First-principles data

Crystal; Theory; Remark; ΔEf (vs. SiH4(g), CH4(g), H2(g)) [eV]
adsorption complex of cyclo[CH(SiH2)CHCHCHCH] on the (011) plane of MnP-type RhSi terminated by Si atoms (b the shortest axis, c the longest); rev-vdW-DF2; this method missed its lab check; 3.44